Simulation summary

Within r²SCAN+rVV10, triclinic C₁₅H₁₇N₃O in P1̄ is found to have a first-neighbor distance r(H–N) of 1.02 Å, a first-neighbor distance r(C–H) of 1.08 Å, a first-neighbor distance r(C–O) of 1.22 Å, a first-neighbor distance r(C–N) of 1.33 Å and a smallest carbon–carbon separation d_min of 1.38 Å.